First-principles data

Compound & Case & Method & Remark & Result \\
\hline
bare In0.5Ga0.5As(110) & C atom (bonded to H and 2 O) of intact adsorbed HCOOH, coverage 0.69 per nm² & r2SCAN ΔSCF on r2SCAN+rVV10 geometries & not checked against measurements; the alloy is an ordered stand-in & initial-state part of the C 1s shift (relative to C bonded to H and 2 O in gaseous HCOOH) 1.47 eV \\
OH-terminated α-cristobalite SiO$_{2}$(101) bearing 4.9 single Si–OH groups per square nanometer & C atom (in a molecule with no bond to the surface; bonded to O and 2 C; one of 2 alike) of intact adsorbed hexafluoroacetylacetone (enol), adsorbed at a surface density of 0.61 × 10¹⁴ per cm² & r2SCAN ΔSCF on r2SCAN+rVV10 geometries & not checked against measurements & initial-state part of the C 1s shift (relative to C bonded to O and 2 C in gaseous Hhfac, a mean over 2 such atoms) 0.66 eV \\
hydroxyl-terminated wurtzite ZnO(0001) with bridging OH at a surface density of 5.6 nm⁻² & C atom (bonded to 2 O, and to O of the surface) of intact adsorbed CO2, adsorbed at a surface density of 0.92 × 10¹⁴ per cm² & r2SCAN ΔSCF on r2SCAN+rVV10 geometries & not checked against measurements; the slab has an unscreened polarization field; a bond of the surface opens & initial-state part of the C 1s shift (relative to C bonded to 2 O in gaseous CO2) -2.42 eV \\
hydroxylated monoclinic HfO2(-111), with 2.3 terminal OH and 2.3 bridging OH per nm² & C atom (in C9H17HfN2O3; bonded to H, 2 C and Hf; C-C 1.42 to 1.52 Å, C-Hf 2.43 Å; one of 2 alike) of the adsorbed product of the step O-Hf(C5H5)(NMe2)2* + O3 → O-Hf(NMe2)2(C5H5O3)* (earlier: HfCp(NMe2)3 binds at O-H and loses NMe2 as HNMe2), coverage 0.76 per nm² & r2SCAN ΔSCF on r2SCAN+rVV10 geometries & not checked against measurements; the product may have lower forms & initial-state part of the C 1s shift (relative to C bonded to H, 2 C and Hf in gaseous HfCp(NMe2)3) -0.12 eV \\
bare Si(100), with buckled dimers (p(2×2)) & C atom (in C5H5; bonded to H and 2 C, and to Si of the surface; one of 2 alike) of the adsorbed product of the step MgCp2 → Mg(C5H5)* + C5H5*, coverage 0.85 per nm² & r2SCAN ΔSCF on r2SCAN+rVV10 geometries & not checked against measurements; the product may have lower forms & initial-state part of the C 1s shift (relative to C bonded to H, 2 C and Mg in gaseous MgCp2) 2.13 eV \\
a-Al$_{2}$O$_{3}$ (7.2 F/nm²) & C atom (bonded to O and 2 C; one of 2 alike) of intact adsorbed acetylacetone (enol), adsorbed at a surface density of 0.90 × 10¹⁴ per cm² & r2SCAN ΔSCF on r2SCAN+rVV10 geometries & not checked against measurements; one small patch, and a learned potential made the glass; the surface is metastable, as it has a lower form & initial-state part of the C 1s shift (relative to C bonded to O and 2 C in gaseous Hacac, C-O 1.25 Å, C-C 1.43 to 1.50 Å) 1.99 eV \\
bare hexagonal La2O3(0001) & C atom (bonded to H and 2 C; one of 3 alike) of intact adsorbed aniline, coverage 0.83 per nm² & r2SCAN ΔSCF on r2SCAN+rVV10 geometries & not checked against measurements & initial-state part of the C 1s shift (relative to C bonded to H and 2 C in gaseous aniline, a mean over 3 such atoms) 0.89 eV \\
clean TiN(100) surface & C atom (in C3H8N; bonded to 2 H, N and C) of the adsorbed product of the step Zr(NEtMe)4 → Zr(NEtMe)3* + NEtMe*, adsorbed at a surface density of 0.86 × 10¹⁴ per cm² & r2SCAN ΔSCF on r2SCAN+rVV10 geometries & not checked against measurements; the product may have lower forms & initial-state part of the C 1s shift (relative to C bonded to 2 H, N and C in gaseous Zr(NEtMe)4, after adding the adsorbate-free surface's work function) 0.26 eV \\